{"formula": "monoclinic zirconium dioxide", "sg": "P21/c", "case": "N substitutional on O paired with a Ta substitutional on Zr, charge 0, at a 4-fold site of O, C1 symmetry", "xc": "HSE06 at r2SCAN's lattice", "length of the defect's N-Ta bond [Å]": 1.977}